{"formula": "m-hafnium dioxide", "case": "In-Cu pair (In_Hf–Cu_i), minimum-energy configuration at every charge state", "xc": "hybrid DFT (HSE06)", "remark": "the supercell may bias an open shell's anisotropy; not checked against measurements", "∂E^f/∂ε_biax, (001) plane, tensile ε > 0, q = +1, E_F = VBM [meV/%]": -154, "strain sensitivity of the charged-state formation energy at the VBM, q = +1, uniaxial tensile stress along [100], signed per unit tensile strain [meV/%]": -70}
{"formula": "initially clean InP(110) after adsorption of 12.2 O atoms per nm²", "case": "reaction O(g) → O(surface), in-plane supercell area: 1.47 nm2", "xc": "rev-vdW-DF2//r2SCAN+rVV10", "remark": "r2SCAN+rVV10 missed its lab check on metals; a rebuilt layer, which a real surface needn't reach", "mean ΔE_rxn from zero up to this coverage [eV]": -6.05}
{"formula": "AbA CaC AbA-stacked WSe2/MoSe2/WSe2 heterotrilayer", "case": "registry given bottom first, anions in caps, strained to a shared lattice constant a", "xc": "optB86b-vdW", "remark": "not checked against measurements; sensitive to the choice of valence shells", "areal binding energy per interlayer interface [meV/Å^2]": 24.82}
{"formula": "transition state of the gas-phase oxidative addition MoCp2 + GeH4 → MoH(GeH3)Cp2", "case": "along the singlet reaction coordinate", "xc": "ωB97X-D3(BJ)", "remark": "spin-contaminated", "Ge···H separation in the bond undergoing cleavage [angstrom]": 1.55, "MBO of the breaking Ge–H bond": 0.85, "bond-forming Mo···Ge distance [angstrom]": 3.58, "Mayer bond order of the developing molybdenum–germanium bond": 0.12, "bond-forming Mo···H distance [angstrom]": 2.40, "Mayer bond order of the developing molybdenum–hydrogen bond": 0.10}
{"formula": "fluorinated α-Al2O3(0001), with 10.2 F per nm²", "case": "ligand transfer F* + SiHCl(CH3)2 → H* + SiFCl(CH3)2, which hands H to a top Al atom (originally bonded to 2 O and 2 F), 1.37 nm² cell", "xc": "RPBE//r2SCAN+rVV10", "remark": "r2SCAN+rVV10 missed its lab check on barriers; the starting site has a lower form", "reaction barrier with respect to the adsorbed reactant [eV]": 0.79, "energy of the TS referenced to the separated reactants [eV]": 1.01, "activation energy of the reverse reaction, measured from the adsorbed products [eV]": 0.47}
{"formula": "the aqueous cleavage of the Mo-O bond of MoO2(OH)-OMoO2OH (a cluster model of MoO3) by acid hydrolysis with H3O⁺", "case": "2 further explicit waters, etchant at 1 mol/L, hydrolysis", "xc": "PBE0-D3(BJ)/SMD//B3LYP-D4", "remark": "this method missed its lab check; the change with temperature is unreliable; the metal has fewer neighbors than in many solids, so may react far more easily than its film; the metal may hold too few waters; ωB97M-V's barriers on metals are below measured ones; forms with a further bridge, which can be much lower, were left out", "common logarithm of the transition-state theory (TST) rate per bond per second in 1 molar etchant at 80 °C": 1.9, "common logarithm of the transition-state theory (TST) rate per bond per second in 1 molar etchant at 160 °C": 2.2}
{"formula": "sphalerite (zinc(II) sulfide)", "case": "P dopant on a S site (PS), net spin moment: 0 μB for charge +3, 1 μB for charge +2", "xc": "DD-r2SCAN", "remark": "it has rearranged away from the named sites; one charge is never the lowest (negative U); one vibration describes it poorly; such barriers missed their lab check, and real ones can be far lower", "classical h⁺ capture barrier (CCD curve crossing, q_initial = +2) [eV]": 0.61}
{"formula": "LiNbO3-type lithium metatantalate", "case": "Nb dopant on a Li site (NbLi), Δμ_i = 0 for all elements, relative to the elemental phases", "xc": "hybrid DFT (HSE06)", "remark": "a hybrid suits this metal reservoir poorly; not checked against measurements", "defect formation energy at the valence band maximum (q = 0) [eV]": 3.56, "defect formation energy at the valence band maximum (q = -1) [eV]": 8.38, "defect formation energy at the valence band maximum (q = -2) [eV]": 13.21}
{"formula": "reaction Al(N(CH3)2)3* → Al(N(CH3)2)2* + N(CH3)2* on Al/Ni-terminated NiAl(110) precovered with 3.0 (EtCp) per nm²", "case": "periodic surface cell of 1.64 square nanometres", "xc": "harmonic transition-state theory on RPBE//rev-vdW-DF2", "remark": "the layer rearranges into a higher form than its reference, and a lower one may exist; may be too fast, as any rise to the separated fragments isn't counted", "log10 of the reactive sticking coefficient at 300 °C, neglecting site blocking by the layer": -43.9}
{"formula": "gas-phase oxidative addition WCp2 + HF → WHCp2F", "xc": "PBE0-D3(BJ)//ωB97X-D3(BJ)", "remark": "the same calculation in ωB97M-V missed its lab check on transition metals' reaction enthalpies; strong spin-orbit coupling is left out", "ΔH_rxn at 298 K [kJ mol⁻¹]": -178.8}
{"formula": "clean (110) surface of niobium", "case": "Cl atom (in Cl4Mo; bonded to Mo, and to 3 Nb of the surface; one of 4 alike) of the adsorbed product of the step MoCl5 → MoCl4* + Cl*, coverage = 0.81/nm2", "xc": "PBEsol ΔSCF on r2SCAN+rVV10 geometries", "remark": "not checked against measurements; the product may have lower forms", "Cl 2p3/2 BE shift (after adding the work function of the surface without adsorbates, reference: Cl attached to H in HCl vapor) [eV]": -2.75}
{"formula": "Cl solute atom at a CSL interface of Cu(111) and Mo(110)", "case": "1.11 nm² of interface per solute atom, supercell with 10:8 surface cells, rotation angle 5.3°, in-plane strains in Mo of 0.3% and -1.7%", "xc": "DFT (r2SCAN)", "remark": "not checked against measurements; an idealized interface, with no sites tried inside the Mo; the conductor would break within itself first", "free-surface segregation energy in copper, solute on the Cu fracture surface, referenced to a bulk substitutional site (negative if bound) [eV]": -3.82}
{"formula": "electron-impact fragmentation of TiCl4(PH3) gas into the anion TiCl4⁻ and the cation PH3⁺", "xc": "CCSD(T)//ωB97X-D3(BJ)", "remark": "not checked against measurements; some of this molecule's thresholds have a large triples correction", "E_th (thermochemical, 0 K) [eV]": 7.24}
{"formula": "a-SiBCN (8 at.% H, Si28B24N54C8H10 supercell)", "case": "reaction B-C + CH3OH → B-OCH3 + H-C of one molecule with one B-C bond, one site chosen for a low TS energy: bond length 1.65 Å, B under attack bound to 2 N and 1 C, departing C bound to 3 B and 1 Si at 103°, 113° and 117° from the bond", "xc": "r2SCAN on r2SCAN+rVV10 geometries", "remark": "the same calculation in r2SCAN+rVV10 missed its lab check on reaction energies; the glass is a bond-switching model; this glass's gap and easiest reactions may be those of defects", "energy of reaction from the separated gas molecule and glass, negative when energetically favored [eV]": -0.78}
{"formula": "4H-SiC", "sg": "P63mc", "case": "Cl on C's site next to P on Si's site, 4H polytype, charge -1, spin 1/2, on the hexagonal site of C and the quasi-cubic site of Si, about C1 symmetry, nucleus: P with 3 C at 1.80 to 1.81 Å and 3 Si at 2.47 to 2.48 Å, part of the defect, 4.19 Å from the atom with the most spin", "xc": "PBEsol on HSE06 geometries", "remark": "rough, as it's sensitive to the k-mesh; the isotropic part lacks core polarization; in a test radical the isotropic part was over 25% off the all-electron value", "³¹P isotropic hyperfine interaction a_iso [MHz]": 2.64, "³¹P dipolar HFC A_dip (A∥ = A_iso + 2A_dip) [MHz]": 2.77}
{"formula": "reaction TiCpCl3(g) + 7/4 Si2H6(g) → TiSi2(s) + CpH(g) + 3/2 SiCl2(g) + 19/4 H2(g)", "xc": "CCSD(T) with measured sublimation enthalpies and rev-vdW-DF2's formation energy of the solid", "298 K reaction enthalpy [eV]": 2.01}